DFT results

* zinc-blende ZnTe, Si dopant on a Zn site: DD-RSH-CAM distance from the Si atom to its nearest neighbour, Zn (charge -2) 2.45 Å, displacement of the Si atom from the lattice site (charge -2) 2.24 Å